Compound  Symmetry  Method  Result
hexagonal NaBC$_5$  P$\bar{6}$m2  G0W0 from r2SCAN  theoretical least direct gap by G0W0 with spin-orbit coupling 1.02 eV; theoretical excess of the least direct gap over the band gap by G0W0 with spin-orbit coupling 0.21 eV
DyNi2B2C  #139  r2SCAN  shear modulus 82 GPa; Young's modulus 216 GPa